DFT results

MoF6 on clean β-Ga2O3(010) (molecular adsorption, coverage 0.73 nm⁻²) was studied in r2SCAN+rVV10 (remark: partly dissociated, with a bond stretched by over 18%; the surface is metastable, as it has a lower form; at best metastable, as a reacted form is lower in r2SCAN+rVV10; a bond of the surface opens), where its shortest bond from adsorbate F to surface Ga equals 1.83 Å, its shortest bond from adsorbate Mo to surface O equals 1.73 Å and its largest change in Mo-F bond length on adsorption equals 0.344 Å.